| compound | space group | method | result |
|---|---|---|---|
| Sc₂RuGa | No. 123 | r²SCAN | absorptive part of the interband relative permittivity at 3 eV 15; absorptive part of the interband relative permittivity at 5 eV 11 |
| SrAu₂Sb | No. 63 | r²SCAN | absorptive part of the interband relative permittivity at 3 eV 13; absorptive part of the interband relative permittivity at 5 eV 5.1 |
| Ba₂ZnGa₃ | No. 69 | r²SCAN | absorptive part of the interband relative permittivity at 0.5 eV 31; absorptive part of the interband relative permittivity at 0.75 eV 32; absorptive part of the interband relative permittivity at 1 eV 32; absorptive part of the interband relative permittivity at 1.25 eV 22; absorptive part of the interband relative permittivity at 1.5 eV 17; absorptive part of the interband relative permittivity at 2 eV 6.5 |
| Ta₂W₅Mo | No. 55 | r²SCAN | absorptive part of the interband relative permittivity at 3 eV 21; absorptive part of the interband relative permittivity at 5 eV 21 |
| Zr3PtO | Cmcm | r²SCAN | absorptive part of the interband relative permittivity at 3 eV 12; absorptive part of the interband relative permittivity at 5 eV 11 |
| CaIr₄Zn₈ | No. 139 | r²SCAN | absorptive part of the interband relative permittivity at 0.5 eV 49; absorptive part of the interband relative permittivity at 0.75 eV 26; absorptive part of the interband relative permittivity at 1 eV 16; absorptive part of the interband relative permittivity at 1.25 eV 13; absorptive part of the interband relative permittivity at 1.5 eV 9.1; absorptive part of the interband relative permittivity at 2 eV 7.3 |
| NbPd₁₂Sn₃ | No. 123 | r²SCAN | absorptive part of the interband relative permittivity at 0.5 eV 52; absorptive part of the interband relative permittivity at 0.75 eV 36; absorptive part of the interband relative permittivity at 1 eV 49; absorptive part of the interband relative permittivity at 1.25 eV 55; absorptive part of the interband relative permittivity at 1.5 eV 47; absorptive part of the interband relative permittivity at 2 eV 36 |
| monoclinic Cu₂SnS₃ | - | r²SCAN | absorptive part of the interband relative permittivity at 3 eV 5.6; absorptive part of the interband relative permittivity at 5 eV 7.7 |